Computed values

La3AuGeSe7 (P63)
functional: r2SCAN+rVV10
average QTAIM atomic volume of La: 21.6 Å^3
average QTAIM atomic volume of Au: 21.9 Å^3
average QTAIM atomic volume of Ge: 14.5 Å^3
average QTAIM atomic volume of Se: 29.9 Å^3

Rh4Zn2AlSn (P4/mmm)
functional: r2SCAN meta-GGA
Rh–Al nearest-neighbor distance: 2.60 Å
Rh–Zn nearest-neighbor distance: 2.60 Å
Rh–Sn nearest-neighbor distance: 2.66 Å

LaMgAuP2 (P3m1)
functional: r2SCAN meta-GGA
m_e* (DOS): 1.6 m_0
effective density of states in the conduction band at 300 K: 5.2e+19 cm^-3
spacing of the two lowest CBs: 1.12 eV
hole effective mass: 0.38 m_0
hole DOS effective mass: 0.73 m_0
effective DOS N_v (T = 300 K): 1.6e+19 cm^-3

Tl2CaMnBr6 (R-3)
functional: r2SCAN+U+rVV10 shifted to the HSE06 gap
RI (long-wavelength limit): 1.99
high-frequency dielectric constant ε_∞: 3.98
refractive index n (λ = 589 nm): 2.06
Δn (long-wavelength limit): 0.039
double refraction for 589 nm light: 0.043
ν_d: 23